Computed values

Within r2SCAN+rVV10, the band of the bend of OH bonded to Si (mixed with the motion of the slab's own bonds; the lower in wavenumber of 2 such; one mode per cell) at the reacting site before the step O-SiH2I* + H2O → O-SiH2(OH)* + HI (earlier: SiH2I2 binds at O-H and loses I as HI) on α-cristobalite SiO2(101) with a single-silanol density of 4.9 nm⁻² (1.6 nm² per periodic cell) (remark: such values missed their lab check in r2SCAN+rVV10; less sure, as it couples to atoms that were held) is found to have a harmonic wavenumber of 839 cm-1. Within ωB97M-V with measured sublimation enthalpies and rev-vdW-DF2's formation energy of the solid, the reaction NbH3Cp2(g) + 8 SiH3Cl(g) → NbSi2(s) + 2 cyclo[CH(SiH3)CHCHCHCH](g) + 4 SiCl2(g) + 21/2 H2(g) (remark: this method missed its lab check) is found to have a reaction enthalpy at 298 K of 4.28 eV. the transition state for diffusion of O into the Al/Co-terminated CoAl(110) surface (the most weakly bound atom of an adsorbed layer of 10.3 O atoms/nm² (7 per cell), with the others left on the surface, between its most stable site up to 2.15 Å deep and that 2.15 to 4.3 Å deep) was studied in rev-vdW-DF2, where its vibrational frequency of O in the fixed host (lower of two modes across the path) equals 350 cm⁻¹ and its vibrational frequency of O in the fixed host (higher of two modes across the path) equals 734 cm⁻¹. intact Hf–O bond near the amorphous HfO2/amorphous InGa3Zn2O8 interface (1.7 Å into the amorphous HfO2 from interface 1, total charge 0, reaction: Hf-O + H2 → Hf-H + H-O) was studied in HISS (remark: one path at one site in one model; not checked against measurements), where its energy of the initial state relative to the neutral site alone and H2 in the gas equals 0.35 eV, its energy of the transition state relative to the neutral site alone and H2 in the gas equals 1.72 eV and its energy of the final state relative to the neutral site alone and H2 in the gas equals 0.96 eV. Within r2SCAN meta-GGA, an O atom (bonded to 1 In and 3 Zn; 2.98 Å from the defect) at an O vacancy holding one H (charge +1; as H on metal; the missing O was bonded to 2 In and 2 Zn; nearest metals In at 1.9 Å, Zn at 1.9 Å, In at 2.4 Å, Zn at 2.4 Å and Zn at 3.7 Å) in a-InGaZnO (In:Ga:Zn = 2:1:3) (remark: such values missed their lab check; a learned potential made the glass) is found to have a quadrupole coupling C_Q of ¹⁷O of -2.69 MHz and a field-gradient asymmetry η of 0.48. Within ωB97M-V//ωB97X-D3(BJ), gaseous PS2 (name: phosphorus disulfide) (remark: not checked against measurements) is found to have an adiabatic ionization energy (the cation is rearranged) of 8.30 eV, a vertical electron affinity of 2.64 eV, an adiabatic electron affinity of 3.12 eV and an anion vertical detachment energy of 3.39 eV. the gas-phase dissociative ionization e⁻ + BOI → BO⁺ + I + 2 e⁻ was studied in r2SCAN-D4//ωB97X-D3(BJ) (remark: not checked against measurements), where its thermochemical threshold energy at 0 K equals 16.82 eV. incorporated water (one molecule, as H2O or two hydroxyls) in amorphous In-Ga-Zn-O with [In]:[Ga]:[Zn] = 1:3:2 (at a site beside a void where it rests at charge 0 as two hydroxyls, with O bonded to Ga at 1.89 Å, Zn at 2.00 Å, Zn at 2.28 Å, and O bonded to Ga at 1.94 Å, Zn at 1.99 Å) was studied in DD-PBE0 (remark: a learned potential made the glass; not checked against measurements, and a related check on crystals missed; one site in one model), where its energy as two hydroxyls less that as the whole molecule equals -0.94 eV. Within r2SCAN+rVV10, one Li atom on free-standing pristine monolayer 1T-ZrS2 (remark: this method missed its lab check; may not be converged) is found to have an energy relative to the free atom (at the transition state for passing through) of 0.63 eV and an energy relative to bulk Li (at the transition state for passing through) of 2.25 eV. the aqueous cleavage of the Ge-H bond of GeH(GeH3)2-H (a cluster model of germanium) by F⁻ (no further explicit waters, etchant at 1 mol/L, direct path with no adduct) was studied in ωB97M-V/C-PCM//B3LYP-D4 (remark: this method missed its lab check; with so few waters the separated reactants lie too high, so the etchant seems too reactive), where its Gibbs energy of the reactant complex relative to the separated reactants (25 °C) equals 16.6 kJ/mol and its Gibbs energy of the product complex relative to the separated reactants (25 °C) equals 114.3 kJ/mol. Within DD-PBE0, H_i in a-InGaZnO4 (quench rate 3 K/ps) (168-atom supercell, sample 2) (remark: a learned potential made the glass; not checked against measurements) is found to have a transition level below conduction band (+1/-1, between each charge's most stable site, counting only the hydride at -1) of -0.53 eV and a transition level below conduction band (+1/-1, between each charge's most stable site) of -0.34 eV. An O atom (bonded to 4 In at 2.12 to 2.24 Å) in a-InGaZnO (In:Ga:Zn = 4:1:1) (defect-free, melt-quenched sample 3) was studied in r2SCAN meta-GGA (remark: such values missed their lab check; a learned potential made the glass), where its quadrupole coupling C_Q of ¹⁷O equals 1.72 MHz and its field-gradient asymmetry η equals 0.84. A Mo interstitial defect in hexagonal BN (growth conditions chosen to minimise the dopant's formation energy, Mo chemical potential 0 eV referenced to the element) was studied in r2SCAN+rVV10 with HSE06 band edges (remark: a lower state may be missing; not checked against measurements), where its formation energy with Fermi level at valence band top (charge +1) equals 2.30 eV, its formation energy with Fermi level at valence band top (charge 0) equals 5.01 eV, its formation energy with Fermi level at valence band top (charge -1) equals 10.51 eV, its formation energy with Fermi level at valence band top (charge -2) equals 15.78 eV and its formation energy with Fermi level in mid gap equals 5.01 eV. dissociation of adsorbed SiCH3 into CH3* and Si* on Al-terminated θ-CuAl2(001) was studied in RPBE//rev-vdW-DF2 (remark: not checked against measurements), where its reaction energy (each species adsorbed separately) equals -0.10 eV. interstitial Mo in amorphous SiOCN containing 11% H (charge state q = +1, arithmetic mean over cells) was studied in r2SCAN+rVV10 on r2SCAN geometries (remark: not checked against measurements; the glass is a bond-switching model; an electronic state is unsure; a lower path may be missing), where its barrier to migrate 10 Å from its lowest site equals 2.04 eV. Within r2SCAN+rVV10, one Fe atom on free-standing monolayer 1H-WS2 with O in place of one S of the upper face (remark: not checked against measurements; assumes that the spin changes freely) is found to have a barrier to pass through the sheet from where it lands (from above) of 3.21 eV and a barrier to pass through the sheet from where it lands (from below) of 3.30 eV. the gas-phase dissociative ionization e⁻ + GaCl2(dmp) → GaCl2 + dmp⁺ (rearranged) + 2 e⁻ (dmp: 3-dimethylaminopropyl) was studied in PBE0-D3(BJ)//ωB97X-D3(BJ) (remark: not checked against measurements), where its thermochemical threshold energy at 0 K equals 9.07 eV. Within DFT (PBEsol), Pca2_1 HfO2:(La,Ge) with 12.5% La and 6.25% Ge on the cation sublattice and 3.12% charge-compensating V_O on the O sublattice (stress-free, one Hf26La4Ge2O62 SQS, monodomain, 1 = long axis, 3 = polarization direction with fluorite as the nonpolar reference) (remark: not checked against measurements; the polar phase is strongly distorted) is found to have an elastic constant C11 of 238 GPa, an elastic constant C22 of 345 GPa, an elastic constant C33 of 323 GPa, an elastic constant C23 of 135 GPa, an elastic constant C13 of 80 GPa and an elastic constant C12 of 118 GPa. the process PbCl(g) + e⁻ → Pb⁺(g) + Cl(g) + 2e⁻ was studied in B2GP-PLYP-D3(BJ)//ωB97X-D3(BJ) (remark: not checked against measurements), where its thermochemical threshold energy at 0 K equals 10.23 eV. An O atom (bonded to 1 Ga and 3 Zn at 1.89 to 2.03 Å) in a-InGaZnO (In:Ga:Zn = 4:2:3) (defect-free, melt-quenched sample 2) was studied in r2SCAN meta-GGA (remark: such values missed their lab check; a learned potential made the glass), where its quadrupole coupling C_Q of ¹⁷O equals -1.79 MHz and its field-gradient asymmetry η equals 0.48. Within HSE06-D3(BJ)//r2SCAN+rVV10, the reaction Al* + 3 F* + 3 C2H6(g) → Al vacancy + Al(C2H5)3(g) + 3 HF(g) at a top Al atom (originally bonded to 3 F and 3 O) on surface-fluorinated α-Al2O3(0001), 10.2 F nm⁻² (rebuilt surface, 1.37 nm² simulation cell) (remark: r2SCAN+rVV10 missed its lab check on which materials etch; the starting site has a lower form; the surface has many rebuilt forms, and lower ones may exist) is found to have an overall reaction energy per atom removed of 10.41 eV. HCOOH(ad) → HCOO(ad) + H(ad) on EtCp/Ru(0001) (EtCp precoverage 1.9 × 10¹⁴ cm⁻²) (slab cell with a surface area of 1.59 nm²) was studied in rev-vdW-DF2 (remark: this method missed its lab check on clean surfaces' barriers; the clean surface's cell may differ in width), where its energy of the transition state less that on the clean surface, both relative to the gas equals -0.09 eV. An O atom (of a hydroxyl; neighbours In at 2.23 Å (which has 6 O), In at 2.28 Å (6 O), In at 2.29 Å (6 O); H at 0.986 Å; 0.99 Å from the defect) at interstitial H (charge +1; as a hydroxyl; nearest metals In at 2.9 Å, In at 2.9 Å, In at 2.9 Å, In at 3.1 Å and In at 3.1 Å) in amorphous-phase In2O3 was studied in r2SCAN ΔSCF (remark: a learned potential made the glass; without the cell's charged background, about 0.2 eV higher per unit of positive charge), where its core-level O 1s binding-energy shift (relative to its element's mean in the defect-free film) equals 1.87 eV. Within DFT (PBEsol), Sc-substituted wurtzite GaN (25% cation-site substitution) ((0001) thin film, +2% epitaxial strain, one Ga36Sc12N48 SQS supercell, lowest unconstrained path found for ferroelectric switching of 48 f.u.) (remark: not checked against measurements) is found to have a switching barrier of 78.5 meV per formula unit. The reaction C2H5S* + H* → EtSH at a full inhibitor layer of ethanethiol (bound by EtSH + OH* → C2H5S* + H2O; 3.3 per nm²) on a-HfO2 (6.7 OH/nm²) (in-plane cell area 1.19 nm²) was studied in r2SCAN+rVV10 (remark: this method missed its lab check on layers' densities and losses; one patch of a glass that a learned potential made; the reference surface relaxed to a lower form), where its activation barrier equals 0.82 eV, its reaction energy (to the adsorbed products) equals 0.81 eV, its reaction energy (to the separated products) equals 2.34 eV and its desorption energy of the gaseous product equals 1.53 eV. Within PBE0-D3(BJ)//ωB97X-D3(BJ), the gas-phase reaction Hf(N(CH3)2)3Cp + Si(OH)(NH2)3 → Hf(OSi(NH2)3)(N(CH3)2)2Cp + HN(CH3)2 (second reactant: a molecular model of a silanol on nitride; surface modeled: silicon nitride) (remark: not checked against measurements) is found to have a reaction enthalpy at 298 K of -91.1 kJ/mol. The 54 Zn atoms in amorphous indium zinc oxide with an atomic In:Zn ratio of 1:3 (defect-free, melt-quenched sample 1) was studied in r2SCAN meta-GGA (remark: not checked against measurements; a learned potential made the glass), where its mean initial-state Zn 1s binding-energy shift (of the 48 bonded to 4 O, relative to the mean of all) equals 0.01 eV and its mean initial-state Zn 1s binding-energy shift (of the 5 bonded to 5 O, relative to the mean of all) equals -0.24 eV. aqueous [Zr(O2)2(H2O)4] (dodecahedral, singlet, ligand bound by 4 O; ligand, in any protonation state: peroxide) was studied in B3LYP-D4/C-PCM with 12 explicit outer waters, where its mean bond length from Zr to the ligand's O equals 2.090 Å, its mean bond length from Zr to water equals 2.296 Å, its number of hydrogen bonds donated to the outer waters equals 8 and its number of hydrogen bonds accepted from the outer waters equals 6. Within LAK on r2SCAN geometries, SiGe (F-43m) with C on 3.7% of the Ge sites (8.7×10²⁰ cm⁻³) (ordered alloy, periodic array of neutral dopants, at the undoped r2SCAN lattice, no spin-orbit coupling) (remark: the same calculation in HSE06 missed its lab check; other states lie between the host-like edges) is found to have a calculated change in the band gap on doping (between the host-like band edges) of -0.064 eV. Within HSE06+rVV10 on r2SCAN+rVV10 geometries, isolated Li atom on substrate-free single-layer h-BN with a 21.8° misorientation tilt boundary of pentagons and heptagons having homonuclear N-N bonds (remark: not checked against measurements) is found to have a barrier to pass through the sheet from its deepest site of 2.23 eV. MoO(NH3)Cl4* → MoO(NH2)Cl4* + H* on the Mo/N-terminated β-Mo2N(001) surface was studied in harmonic transition-state theory on r2SCAN+rVV10//rev-vdW-DF2 (remark: the same calculation in rev-vdW-DF2 missed its lab check on barriers; a much lower path may exist), where its log10 of the forward rate constant in s⁻¹ (200 °C) equals -8.7, its log10 of the forward rate constant in s⁻¹ (300 °C) equals -5.2 and its log10 of the forward rate constant in s⁻¹ (400 °C) equals -2.8. Within HSE06 hybrid DFT, N on O's site in amorphous In-Ga-Zn oxide (In:Ga:Zn = 1:1:2) (at an O site originally bonded to Zn at 1.97 Å, Zn at 2.07 Å, In at 2.13 Å, In at 2.29 Å, Fermi level at the conduction band minimum, against ½N2 and ½O2) (remark: a learned potential made the glass; not checked against measurements, and a related check on crystals missed; one site in one model) is found to have a formation energy (charge +1) of 6.00 eV and a formation energy (charge -1) of 3.86 eV.